Simulation summary

| Crystal | Case | Theory | Remark | ⁷¹Ga C_Q [MHz] |
|---|---|---|---|---|
| amorphous InGaZnO4 | Ga atom (bonded to 4 O; 1.62 Å from the defect) at an O vacancy (charge +2; the missing O was bonded to 2 Ga and 1 Zn; nearest metals Ga at 1.6 Å, Zn at 1.9 Å, Zn at 2.5 Å, Ga at 2.8 Å and Zn at 3.1 Å) | HSE06 on r2SCAN geometries | such values missed their lab check; a learned potential made the glass; includes a lasting rearrangement of the glass | -15.9 |